HSE06 gives the (11-20) surface of SrAuAg2 (R3m) (7.0 Å film) an electronic density of states near the Fermi level (within about 0.2 eV) of 0.256 states/eV per atom.

HSEsol gives the (001) surface of K2HgCl4 (C2/m) (20.6 Å film) an electron affinity (EA) of 2.92 eV.

r2SCAN predicts that a neutral vacancy on the Al sublattice (V_Al) (site 1 of 4) in rhombohedral Al4PSb3 (R3m, no. 160) (32-atom cell) has a computed electronic gap between occupied and empty levels of 0.000 eV.

vdW-DF-cx predicts that a neutral Cu-on-Pt antisite defect (Cu_Pt) (site 1 of 4) in monoclinic Cu3Pt2 (Pm, no. 6) (30-atom cell) has an electronic density of states near the Fermi level (within about 0.4 eV) of 0.516 states/eV per atom.

PBEsol predicts that Zr substituting for In in CsCl-type RhIn (Pm-3m) (3.7% Zr) has an electronic density of states near the Fermi level (within about 0.4 eV) of 0.520 states/eV per atom.

LDA gives the (100) facet of orthorhombic GeNi4Si (Pmn2_1, no. 31) (5.6 Å film) (remark: doubtful: it includes the strain energy of another functional's geometry) a surface energy of 2.39 J/m².

r2SCAN predicts that Sc3Zr3MnBiSb (P-6) has an atomic volume of 23.1 Å^3/atom.

r2SCAN predicts that the (010) facet of orthorhombic Br3Cs (Pnma, no. 62) (13.1 Å film) has a surface energy of 0.08 J/m².